formula & space group & method & computed band gap [eV] \\
\hline
Ca2Si2AsP2Br3 & Cm & GGA-PBE & 0.00 \\